NbCd3, film with its surfaces parallel to the (111) planes, thickness of about 12 Å, with substitution of the outermost Cd by Zn by GGA-PBEsol → mean distance to the closest neighbouring atom 2.836 Å, distance between the outermost atomic planes 9.419 Å, nearest-neighbor distance between a substituted site and the rest of the film 2.760 Å
MgTa2O6 (P42/mnm), (100) surface, 7.1 Å film by GGA-PBEsol → mean distance to the closest neighbouring atom 1.908 Å, slab thickness between the outermost nuclei 6.792 Å, shortest interatomic distance 1.806 Å
TaWMo (I4mm), (100) surface, 4.8 Å film by GGA-PBEsol → mean distance to the closest neighbouring atom 2.580 Å, slab thickness between the outermost nuclei 3.084 Å, shortest interatomic distance 2.352 Å
FeB-type TiSi (Pnma), (001) surface, 9.9 Å film by LDA → mean distance to the closest neighbouring atom 2.427 Å, slab thickness between the outermost nuclei 9.031 Å, shortest interatomic distance 2.347 Å
monoclinic Ga3AlAs3Sb(010) surface (No. 8), 10.2 Å thick layer by GGA-PBEsol → mean distance to the closest neighbouring atom 2.473 Å, slab thickness between the outermost nuclei 9.073 Å, shortest interatomic distance 2.430 Å
antifluorite Li2Te (Fm-3m), (111) surface, 11.3 Å film by GGA-PBE → mean distance to the closest neighbouring atom 2.779 Å, slab thickness between the outermost nuclei 8.889 Å, shortest interatomic distance 2.737 Å
Ga2NAs (P3m1), (11-20) surface, 5.4 Å film by GGA-PBE → mean distance to the closest neighbouring atom 2.058 Å, slab thickness between the outermost nuclei 4.578 Å, shortest interatomic distance 1.883 Å
ThCr2Si2-type CeNi2As2(100) surface, 4.0 Å thick layer by GGA-PBEsol → mean distance to the closest neighbouring atom 2.394 Å, slab thickness between the outermost nuclei 3.157 Å, shortest interatomic distance 2.292 Å
rhombohedral Cu4Al3(11-20) surface (No. 166), 5.4 Å thick layer by GGA-PBEsol → mean distance to the closest neighbouring atom 2.473 Å, slab thickness between the outermost nuclei 4.321 Å, shortest interatomic distance 2.393 Å
monoclinic ordered SnS0.5Se0.5 (No. 11), nanosheet, 2 monolayers by rev-vdW-DF2 → mean distance to the closest neighbouring atom 2.695 Å, distance between the outermost atomic planes 19.97 Å, average spacing between neighboring layers 11.48 Å
monoclinic CoNiGeSi(001) surface (No. 4), 9.2 Å thick layer by GGA-PBE → mean distance to the closest neighbouring atom 2.337 Å, slab thickness between the outermost nuclei 8.064 Å, shortest interatomic distance 2.257 Å
niobium disilicide, film with its surfaces parallel to the (0001) planes, thickness of about 9 Å, with substitution of the outermost Nb by V by GGA-PBEsol → mean distance to the closest neighbouring atom 2.478 Å, distance between the outermost atomic planes 6.535 Å, nearest-neighbor distance between a substituted site and the rest of the film 2.414 Å
rhombohedral strontium subnitride(11-20) surface (No. 166), 9.5 Å thick layer by GGA-PBEsol → mean distance to the closest neighbouring atom 2.406 Å, slab thickness between the outermost nuclei 7.644 Å, shortest interatomic distance 2.325 Å
alpha-quartz germania(0001) surface, 7.6 Å thick layer by r²SCAN → mean distance to the closest neighbouring atom 1.753 Å, slab thickness between the outermost nuclei 5.540 Å, shortest interatomic distance 1.724 Å
W2MoSi6 (C2/m), (100) surface, 11.8 Å film by GGA-PBE → mean distance to the closest neighbouring atom 2.510 Å, slab thickness between the outermost nuclei 11.37 Å, shortest interatomic distance 2.356 Å
monoclinic NiCoB2(001) surface (No. 11), 10.7 Å thick layer by r²SCAN → mean distance to the closest neighbouring atom 1.918 Å, slab thickness between the outermost nuclei 9.521 Å, shortest interatomic distance 1.775 Å